Calculated properties

Compound & Space group & Case & Method & Remark & Result & experiment \\
\hline
LaNi$_4$Sn$_2$ & I4/mcm & - & PBE & - & unit cell dimension a 7.743 Å; length of lattice vector c 7.960 Å & - \\
β-quartz silicon dioxide & - & +1% equibiaxial strain in (0001) & PBEsol & - & unit cell dimension a 5.137 Å; length of lattice vector c 5.499 Å; theoretical density 2.382 g/cm^3; average nearest-neighbor distance 1.620 Å; shortest O–neighbor distance in the first coordination shell 1.620 Å; distance from O to its farthest first-shell neighbor 1.620 Å & unstrained SiO2 (β-quartz, P6222): a = 5.01, c = 5.47 Å (high-temperature phase), density = 2.533 g/cm³ \\
InGaPAs & Pm & - & PBEsol & - & unit cell dimension a 5.748 Å; b lattice parameter 4.067 Å; length of lattice vector c 8.174 Å; theoretical density 5.047 g/cm^3; average nearest-neighbor distance 2.426 Å; conventional unit cell angle β 90.15 deg & - \\
AuCuCl$_2$ & P3m1 & - & PBE & - & unit cell dimension a 3.762 Å; length of lattice vector c 7.341 Å; theoretical density 6.117 g/cm^3; average nearest-neighbor distance 2.318 Å & - \\
RuNiSi$_4$ & R$\bar{3}$m & pressurized to 6 GPa & PBEsol & - & unit cell dimension a 3.817 Å; length of lattice vector c 19.27 Å; theoretical density 5.576 g/cm^3; average nearest-neighbor distance 2.327 Å; shortest Ru–neighbor distance in the first coordination shell 2.384 Å; distance from Ru to its farthest first-shell neighbor 2.428 Å & - \\
orthorhombic silver(I) sulfate & - & - & PBEsol & doubtful: the result may have an error that comes from the set-up or the analysis & unit cell dimension a 5.455 Å; b lattice parameter 11.32 Å; length of lattice vector c 12.22 Å & a = 5.82 Å (oF56, on the paper's own axes) \\
Hf2ZrNbN4 & Cmmm & - & PBEsol & - & unit cell dimension a 6.337 Å; b lattice parameter 8.973 Å; length of lattice vector c 3.169 Å; theoretical density 11.01 g/cm^3; average nearest-neighbor distance 2.238 Å & - \\
Nb2N2O & I4/mmm & at 4.5 GPa & PBEsol & - & unit cell dimension a 3.969 Å; length of lattice vector c 9.766 Å; theoretical density 4.962 g/cm^3; average nearest-neighbor distance 1.955 Å; avg. NN distance at the Nb site (5 neighbors) 2.026 Å & - \\
Pt3Cd3AlAs & Pmm2 & - & PBEsol & - & unit cell dimension a 3.638 Å; b lattice parameter 8.619 Å; length of lattice vector c 4.329 Å; theoretical density 12.53 g/cm^3; average nearest-neighbor distance 2.701 Å & - \\
MgCdHF$_3$ & Cmcm & pressurized to 12 GPa & PBEsol & - & unit cell dimension a 6.715 Å; b lattice parameter 6.132 Å; length of lattice vector c 6.409 Å; theoretical density 4.901 g/cm^3; average nearest-neighbor distance 1.836 Å; shortest H–neighbor distance in the first coordination shell 1.706 Å & - \\
InGa$_3$Al$_2$N$_6$ & Cm & -3% equibiaxial strain in (001) & LDA & - & unit cell dimension a 11.41 Å; b lattice parameter 3.088 Å; length of lattice vector c 7.751 Å; theoretical density 5.811 g/cm^3; average nearest-neighbor distance 1.891 Å; shortest In–neighbor distance in the first coordination shell 2.064 Å & - \\
AlIn & P4/mmm & - & PBE & - & unit cell dimension a 3.217 Å; length of lattice vector c 4.294 Å; theoretical density 5.298 g/cm^3; average nearest-neighbor distance 3.128 Å; shortest Al–neighbor distance in the first coordination shell 3.128 Å; distance from Al to its farthest first-shell neighbor 3.217 Å & - \\
TiSn$_3$S$_8$ & Pm & +1.6% equibiaxial strain in (001) & PBE+D3(BJ) & - & unit cell dimension a 6.402 Å; b lattice parameter 3.651 Å; length of lattice vector c 11.32 Å; theoretical density 4.147 g/cm^3; average nearest-neighbor distance 2.533 Å; shortest Sn–neighbor distance in the first coordination shell 2.559 Å & - \\
Al$_5$BN$_3$P$_3$ & Cm & - & PBEsol & - & unit cell dimension a 12.45 Å; b lattice parameter 3.369 Å; length of lattice vector c 8.241 Å; theoretical density 2.810 g/cm^3; average nearest-neighbor distance 1.947 Å; conventional unit cell angle β 106.4 deg & - \\
W$_2$SeTe$_3$ & P3m1 & -1.2% axial strain in the [11$\bar{2}$0] direction & rev-vdW-DF2 & - & unit cell dimension a 3.480 Å; length of lattice vector c 13.90 Å; theoretical density 9.514 g/cm^3; average nearest-neighbor distance 2.676 Å; shortest Se–neighbor distance in the first coordination shell 2.567 Å; distance from Se to its farthest first-shell neighbor 2.575 Å & - \\
La$_2$FeAlO$_6$ & P4/mmm & - & PBE & - & unit cell dimension a 3.821 Å; length of lattice vector c 7.719 Å; theoretical density 6.728 g/cm^3; average nearest-neighbor distance 2.066 Å & - \\
HfTi2SiO8 & Pmmm & - & r2SCAN & - & unit cell dimension a 2.959 Å; b lattice parameter 6.464 Å; length of lattice vector c 6.511 Å; theoretical density 5.738 g/cm^3; average nearest-neighbor distance 1.904 Å; shortest Ti–neighbor distance in the first coordination shell 1.904 Å & - \\
Cd$_2$Zn$_2$S$_3$Te & P3m1 & - & PBE & - & unit cell dimension a 4.118 Å; length of lattice vector c 13.76 Å; theoretical density 4.761 g/cm^3; average nearest-neighbor distance 2.467 Å & - \\
MnFePtNi$_9$ & P3m1 & -0.8% equibiaxial strain in (0001) & PBEsol & - & unit cell dimension a 4.964 Å; length of lattice vector c 6.160 Å; theoretical density 10.54 g/cm^3; average nearest-neighbor distance 2.458 Å; shortest Ni–neighbor distance in the first coordination shell 2.438 Å; distance from Ni to its farthest first-shell neighbor 2.545 Å & - \\
NaMg14V & P-6m2 & - & PBEsol & - & unit cell dimension a 6.338 Å; length of lattice vector c 10.24 Å; theoretical density 1.930 g/cm^3; average nearest-neighbor distance 3.078 Å & - \\
ZrTi$_3$O$_8$ & P2/m & -1.5% equibiaxial strain in (100) & PBE & - & unit cell dimension a 4.786 Å; b lattice parameter 3.010 Å; length of lattice vector c 9.275 Å; theoretical density 4.509 g/cm^3; average nearest-neighbor distance 1.981 Å; shortest O–neighbor distance in the first coordination shell 1.964 Å & - \\
HfTiN$_2$ & C2/m & +4.5% equibiaxial strain in (100) & PBEsol & - & unit cell dimension a 9.917 Å; b lattice parameter 3.228 Å; length of lattice vector c 5.606 Å; theoretical density 9.576 g/cm^3; average nearest-neighbor distance 2.166 Å; shortest Ti–neighbor distance in the first coordination shell 2.147 Å & - \\
Cd$_2$SeTe & P$\bar{4}$m2 & - & PBEsol & - & unit cell dimension a 4.459 Å; length of lattice vector c 6.280 Å; theoretical density 5.738 g/cm^3; average nearest-neighbor distance 2.697 Å & - \\
2H-copper gallium oxide & - & - & PBEsol & - & unit cell dimension a 2.974 Å; length of lattice vector c 11.43 Å; theoretical density 6.271 g/cm^3; average nearest-neighbor distance 1.882 Å & CuGaO2 (R-3m): density = 6.034 g/cm³ (X-ray) \\